DFT results

L12 FePd₃ in Pm3̄m, #221, uniaxial strain ε = -0.8% along [110] / HSE06 / magnetization M: 1.14 μB/atom [measured: unstrained FePd3 (Cu3Au type, Pm-3m): saturation moment per atom 1 μB (approximate value)]
Co2Rh3Pt2 in C2/m / r²SCAN+rVV10 / magnetization M: 0.96 μB/atom